Calculations on the band of the O-H stretch of hydrogen-bonded OH bonded to Si (one mode per cell) at the reacting site before the step O-MoOCl3* + H2O → O-MoOCl2(OH)* + HCl (earlier: MoOCl4 binds at O-H and loses Cl as HCl) on α-cristobalite SiO2(101) surface with 4.9 single silanol groups per nm² (supercell cross-section 1.6 nm²) with DFT-PBEsol yield a mean length of the stretching bonds of 0.985 Å.